Simulation summary

solid solution of iridium in copper at a temperature of 850 K / DFT-r2SCAN / Gibbs energy of GB segregation: -0.123 eV / GB segregation energy at the energetically preferred site: -0.261 eV / volume change per solute atom: 3.79 Å3
solid solution of palladium in copper at a temperature of 700 K / DFT-r2SCAN / Gibbs energy of GB segregation: -0.185 eV / GB segregation energy at the energetically preferred site: -0.374 eV / volume change per solute atom: 4.03 Å3